Zn→Rh substitution (Zn in place of Rh) at the Σ3 (111)[1-10] symmetric tilt GB in CsCl-structure RhAl, segregation site: most open Rh, boundary area per solute atom = 0.61 nm²; r2SCAN meta-GGA (remark: not checked against measurements); segregation energy from substitutional solution in the RhAl bulk (negative when the solute is bound): -0.71 eV